Simulation summary

intermetallic Hf5GaSn3 (P63/mcm, No. 193) was studied in r2SCAN, where its energy of formation equals -0.53 eV per atom.